compound  theory  remark  segregation energy from the same defect in bulk NiSi2 (negative if bound) [eV]
diffusion of the interstitial H along the Σ5 (310)[001] symmetric tilt grain boundary in fluorite NiSi2  RPBE  not checked against measurements  -1.08